DFT results

Within DFT (LDA), a bilayer of GaSe-type Ga2SeTe (Se-Ga-Ga-Te from the bottom) in AbbA CaaC stacking (anion positions in capital letters, lowest atomic plane first) (remark: not checked against measurements) is found to have a relative stacking energy (AbbA BccB set to zero) of 8.20 meV per unit cell, a perpendicular distance between facing atomic planes of neighbouring layers of 3.211 Å, a potential step (top vacuum minus bottom vacuum) of 616.4 mV, a frequency of the shearing vibration between rigid layers of 13.0 cm⁻¹ and a layer-breathing mode (LBM) frequency for rigid layers of 23.6 cm⁻¹. The reaction Si-O + H2S → Si-SH + H-O of one molecule with one Si-O bond in P-doped silica glass (PSG, atomic P/Si = 1/8, Si32P4O74 supercell) (one representative site, d(Si–O) = 1.62 Å, ∠Si–O–Si = 141°, attacked Si bound to 4 O, leaving O to 2 Si) was studied in r2SCAN+rVV10 (remark: barely checked against measurements; the glass is a bond-switching model; other bonds change too; probably about 0.2 eV too low, to judge by coupled cluster on molecules), where its ΔE‡ (relative to the separated gas molecule and glass) equals 2.36 eV and its energy barrier relative to the most stable pre-reaction complex at the bond equals 1.94 eV. Within r2SCAN on HSE06 geometries, Ti on Mg's site in MgO (space group Fm-3m) (charge 0, spin 1, about C2h symmetry) is found to have a spin population summed over all Mg atoms of 0.06 electrons, a spin population summed over all O atoms of 0.27 electrons and a spin population summed over all Ti atoms of 1.67 electrons. Within PBEsol + harmonic transition-state theory on rescaled r2SCAN geometries and vibrations, migration of the P interstitial in cubic TiC (space group Fm-3m) (host C pushed off its site and replaced by P in the relaxed initial state) (remark: not checked against measurements; the lowest interstitial has a host atom off its site, which may take a high barrier to reach; in the undisturbed crystal it would dissolve less, bind to vacancies more strongly and perhaps move faster; a lower path may have been missed; most of the impurity would be trapped at vacancies, so a measured diffusivity would be lower; reaching this path from the most stable site may cost more) is found to have a common logarithm of the diffusion constant in m² s⁻¹ at 100 °C of -57.6, a common logarithm of the diffusion constant in m² s⁻¹ at 400 °C of -35.2, a common logarithm of the diffusion constant in m² s⁻¹ at 800 °C of -24.8, a diffusion Ea (local Arrhenius slope, 400 °C) of 3.72 eV and a log₁₀ of the diffusivity prefactor in m²/s at 400 °C of -7.3. Within B2GP-PLYP-D3(BJ)//ωB97X-D3(BJ), the gas-phase electron-impact dissociative ionization e + MoCl5(NiPr2) → MoCl4(NiPr2)⁺ + Cl + 2e (remark: not checked against measurements) is found to have a 0 K thermochemical threshold energy of 8.55 eV. interstitial Cl near the interface of HfO2/SiO2 on Si(001) (model 2) (1.7 Å into the amorphous SiO2 from interface 4, the lower (001) face of Si against SiO2, bonded to 1 Si at charge +1, bonded to 1 Hf + 1 Si at charge -1) was studied in TASK (remark: one site in one model; its rebonding leaves an atom further out short of a bond; its depth differs with its charge; the same calculation in HSE06 missed its lab check), where its thermodynamic charge-state transition energy (0/-1) from the top of the silicon valence band equals 0.85 eV. V on Ta's site in Ta4N3 (space group I4/mmm) (vacancy-ordered rock-salt structure, the lowest of the inequivalent sites) was studied in DFT-r2SCAN, where its Bader charge on V equals 1.28 e, its μ(V) equals 1.56 μ_B, its defect relaxation volume equals -2.4 Å3 and its d_min(V-N) equals 2.16 Å. P on Be's site in wurtzite BeO (space group P63mc) (charge +1) was studied in DFT-r2SCAN, where its on-site spring constant k_min of phosphorus in the most compliant direction equals 22.7 eV/Å², its intermediate principal value of the onsite force-constant tensor Φii of the phosphorus atom equals 27.7 eV/Å² and its on-site force constant of P along the stiffest direction equals 33.5 eV/Å². Within RPBE//rev-vdW-DF2, the dissociation of adsorbed CHOH into adsorbed COH and H on Si/Ti-terminated C54 TiSi2(131) (a < b < c setting) (remark: not checked against measurements) is found to have a reaction energy at infinite separation of the adsorbed species of 0.38 eV. N2H4* → 2 NH2* at an Ir(111) surface covered beforehand by 1.9 (EtCp) per square nanometre (slab cell with a surface area of 1.61 nm²) was studied in RPBE//rev-vdW-DF2 (remark: not checked against measurements), where its reaction energy at infinite separation of the adsorbed species equals -0.28 eV. An O atom (bonded to 4 In at 2.15 to 2.26 Å) in amorphous oxide of In and Zn in the atomic ratio 5:1 (undefected host, quenched structure no. 6) was studied in r2SCAN with semicore states (remark: such values missed their lab check; a learned potential made the glass), where its C_Q(¹⁷O) equals 2.35 MHz. Substitutional Si on the P site at the P-core 90° Shockley partial in cubic InP (space group F-43m) (Burgers vector 1/6⟨112⟩, line along ⟨110⟩, glide plane (111), core structure: glide set, with the double-period reconstruction, one defect per 16.7 Å of line) was studied in HSE06 on r2SCAN geometries (remark: the same calculation in r2SCAN missed its lab check in Si; includes the potential of a charged line, which depends on the cell), where its binding energy to the dislocation (positive = attractive) at a Fermi level 0.55 eV above the VBM equals 1.11 eV and its binding energy to the dislocation (positive = attractive) at a Fermi level 1.35 eV above the VBM equals 1.11 eV.